Q: What does r²SCAN+U give for Mn2FeReO6 in P21/c?
A: The elastic stiffness C46 is -3.0 GPa.

Task: estimate the r²SCAN+U+rVV10 result for vanadium fluoride (VF4) in Cmmm.
Answer: B0 28 GPa

Q: What does r²SCAN+rVV10 give for Ba4InI2Br in P2/m?
A: The Ba-5d N(EF) per eV per Ba atom is 0.51, the In-5s N(EF) per eV per In atom is 0.003, the In-5p N(EF) per eV per In atom is 0.60, the I-5p N(EF) per eV per I atom is 0.024 and the Br-4p N(EF) per eV per Br atom is 0.016.

Task: estimate the r²SCAN+rVV10 result for CsHgRuBr6 in C2.
Answer: calculated smallest valence-to-conduction band separation at the same k-point 0.51 eV and calculated band gap with SOC 0.48 eV

Q: What does r²SCAN give for Ir-193 Moessbauer spectrometry of strontium yttrium iridium oxide (SrYIrO6) in P-31c?
A: The Ir isomer shift δ (vs. Ir metal) is 1.60 mm/s.

Task: estimate the r²SCAN+U result for Cs3CoF5 in I4/mcm.
Answer: volume per atom 22 Å³/atom

Q: What does r²SCAN+rVV10 give for the Zn-In-Bi compound ZnIn2Bi in P4/mmm?
A: The CIE L* is 95, the CIELAB red-green coordinate a* is 1, the CIELAB b* is 0.00 and the chroma C* is 1.

Task: estimate the r²SCAN result for copper cobalt chromium sulfide (CuCoCr4S8) in F-43m.
Answer: plasma energy 1.55 eV, √⟨v_F²⟩ 1.76 ×10⁵ m/s, ρ·λ 40.5 ×10⁻¹⁶ Ω m² and spin polarization of the current 17 %